First-principles data

formula  space group  system  functional  remark  energy of the pair relative to the two isolated defects [eV]
CaSr7Sb2As2  No. 5  middle pair  r2SCAN+SOC  doubtful: it includes the strain energy of another functional's geometry  -0.011
Ru4BeSn7  Cm  close pair  HSE06  doubtful: it includes the strain energy of another functional's geometry  -0.375
MoGe5N8  Pmna  far pair  TPSS  doubtful: it includes the strain energy of another functional's geometry  -0.395
silver aluminum gallium oxide (Ag13Al2Ga11O26)  No. 2  close pair  PBE0  doubtful: it includes the strain energy of another functional's geometry  -0.014
PbRh8Ge5Si2  No. 6  far pair  HSE06  doubtful: it includes the strain energy of another functional's geometry  -0.009
MgGa5AlN2P5  P1  far pair  HSE06  doubtful: it includes the strain energy of another functional's geometry  -1.240
Zr2AlFe7Au2 intermetallic  No. 4  middle pair  HSE06  doubtful: it includes the strain energy of another functional's geometry  0.032
Pb7GaS4Te4  No. 1  middle pair  r²SCAN  doubtful: it includes the strain energy of another functional's geometry  -0.498
Mg4Al2Ta2SeN7  P1  far pair  r²SCAN  -  -0.800
Na6Np2O7N  Cm  middle pair  PBEsol  doubtful: the reference from which the result counts may be unsound  0.136
tantalum cadmium sulfide (Ta5CdS12)  No. 143  far pair  HISS  doubtful: it includes the strain energy of another functional's geometry  -1.472
Sn3ZrS5BrTe2  No. 8  close pair  HSE06  doubtful: it includes the strain energy of another functional's geometry  -0.110
Nb2PtRh5  Fmm2  close pair  HSE06  doubtful: it includes the strain energy of another functional's geometry  0.166
Mg4Pd9AuP4  Cm  close pair  HSEsol  doubtful: it includes the strain energy of another functional's geometry  0.785
Cu6As2PS7  P1  close pair  PBEsol  doubtful: the reference from which the result counts may be unsound  -0.084
Ag8PdZnAl2 intermetallic  No. 107  far pair  PBEsol  doubtful  0.167
Ni2Ba6SiO7  No. 1  middle pair  PBEsol  doubtful: the reference from which the result counts may be unsound  -1.685
ReSi5N8  No. 1  far pair  r²SCAN  doubtful: the reference from which the result counts may be unsound  0.314
Hg6Cd9Te2Se13  No. 8  far pair  WC  doubtful: it includes the strain energy of another functional's geometry  -0.118
Mg7CdRh4 intermetallic  No. 5  middle pair  rMS-RPBEl  doubtful: it includes the strain energy of another functional's geometry  0.013
NiAl7Pd6Pt2La4  No. 38  middle pair  r2SCAN+SOC  doubtful: it includes the strain energy of another functional's geometry  -0.036
Sr4Zn3SF13  P-62m  middle pair  PBEsol  doubtful: the cell's symmetry or starting geometry may have kept it from a lower structure  0.397
BaSr5TiO8  P1  close pair  WC  doubtful: it includes the strain energy of another functional's geometry  -0.112
LuIn8As9  Cm  close pair  r2SCAN+SOC  doubtful: it includes the strain energy of another functional's geometry  -0.025
Ga6CdN2P5  No. 5  middle pair  r²SCAN  doubtful: the reference from which the result counts may be unsound  -0.181
Au3Pd9La6Si2Sb10  No. 21  close pair  PET-OMAD-S (machine-learned potential)  -  -0.325
Ca2Ta25C27  I4/mmm  middle pair  HSE06  doubtful: it includes the strain energy of another functional's geometry  0.555
Cd3Cs3SCl5Br3  No. 8  far pair  r²SCAN  doubtful  -0.198
Sn2WTi7C4P2  No. 39  far pair  HISS  doubtful: it includes the strain energy of another functional's geometry  0.247
Hg2Sb12Se7Te14  R3  far pair  PBEsol+D3(BJ)  doubtful: it includes the strain energy of another functional's geometry  -0.078
gallium bismuth selenide (Ga8BiSe7)  No. 164  middle pair  r2SCAN+D3(BJ)  doubtful: the cell, or its vacuum, may be too small for this result  -0.162
yttrium antimonide (YSb7)  No. 8  middle pair  PET-MAD-S 1.6 (machine-learned potential)  -  -0.235